Simulation summary

| Compound | System | Method | Remark | Result |
|---|---|---|---|---|
| a-SiC:H with 42 at.% H (modeled as Si₄₀C₄₄H₆₀) | reaction Si-CH3 + HCl → Si-Cl + CH4 of one molecule with one Si-CH3 bond, at one 1.89 Å bond picked for a low product, with the attacked Si bonded to 4 C, and the leaving C to 3 H and 1 Si at angles of 104°, 109° and 122° to the bond | PBE0-D3(BJ) on r2SCAN+rVV10 geometries | the glass is a bond-switching model | calculated gap of the cell at Γ (before the molecule comes) 4.32 eV; calculated gap of the cell at Γ (with the molecule beside it, before it reacts) 4.34 eV; calculated gap of the cell at Γ (in the product) 4.33 eV |
| HBr on the monoclinic HfO₂(1̄11) facet, hydroxylated with 2.3 terminal and 2.3 bridging OH per nm² and carrying 2.3 H₂O per nm² | coverage 0.76 per nm², reacted: split into Br (on Hf) and H (on O), 1 Br-H bond opened | RPBE-D3//r2SCAN+rVV10 | not checked against measurements; other products may be lower | reactive adsorption energy from the gas (negative if exothermic) -1.44 eV |
| gaseous ZrCl3 | name: zirconium trichloride | ωB97M-V//ωB97X-D3(BJ) | a ground state's spin is unsure | Zr 4d share of the extra electron's orbital in the relaxed anion 65 %; Zr 5s share of the extra electron's orbital in the relaxed anion 32 %; root-mean-square radius of the extra electron's orbital in the relaxed anion 1.9 Å |
| gas-phase reaction Si(OEt)4 → Si(OEt)3 + OEt | - | a collision-limit estimate on ωB97M(2)//PBE0-D3(BJ) | not checked against measurements | log10 of an upper bound on the high-pressure rate constant in s⁻¹ (200 °C) -35.6; log10 of an upper bound on the high-pressure rate constant in s⁻¹ (300 °C) -25.6; log10 of an upper bound on the high-pressure rate constant in s⁻¹ (400 °C) -18.5 |